Calculated properties

- low-density a-InGaZnO$_{4}$ (ρ = 5.53 g/cm³), Ga atom (bonded to 4 O at 1.83 to 1.85 Å), defect-free, quenched sample 4: LAK on r2SCAN geometries (remark: such values missed their lab check; a learned potential made the glass) quadrupole interaction constant C_Q of the ⁷¹Ga nucleus 8.7 MHz